Calculated properties

We ran PBE+D3 on a (010)-oriented orthorhombic SnGe2 surface (Imm2, orthorhombic) (H-capped slab of thickness 19.3 Å) and found that its E_surf with the bulk solid and H2 molecules as reference states is 0.550 J/m².
When a (11-20)-oriented 2H-silicon carbide surface (P6_3mc, hexagonal) (H-capped slab of thickness 9.2 Å) is calculated with PET-OMAD-S (machine-learned potential), the E_surf with the bulk solid and H2 molecules as reference states is -0.025 J/m².
We ran PBE on a (110)-oriented zinc-blende SiGe surface (H-capped slab of thickness 6.0 Å) and found that its E_surf with the bulk solid and H2 molecules as reference states is 0.209 J/m².
We ran PET-OMAD-S (machine-learned potential) on the (110) surface of Si (C2/m) (13.9 Å film, hydrogen-capped) and found that its E_surf with the bulk solid and H2 molecules as reference states is 0.093 J/m².
When a (0001)-oriented lonsdaleite-type tin surface (H-capped slab of thickness 7.6 Å) is calculated with SevenNet-l3i5 (machine-learned potential), the E_surf with the bulk solid and H2 molecules as reference states is 0.653 J/m².
We ran r2SCAN on a (111)-oriented diamond-cubic germanium surface (H-capped slab of thickness 19.7 Å) (remark: doubtful: it includes the strain energy of another functional's geometry) and found that its E_surf with the bulk solid and H2 molecules as reference states is 0.310 J/m².
We ran MACE-MPA-0 (machine-learned potential) on a (11-20)-oriented rhombohedral SnSi3 surface (R3m, rhombohedral) (H-capped slab of thickness 6.1 Å) and found that its E_surf with the bulk solid and H2 molecules as reference states is 0.080 J/m².
We ran RPBE on the (110) surface of SnGe (F-43m) (6.6 Å film, hydrogen-capped) (remark: doubtful: it includes the strain energy of another functional's geometry) and found that its E_surf with the bulk solid and H2 molecules as reference states is 0.307 J/m².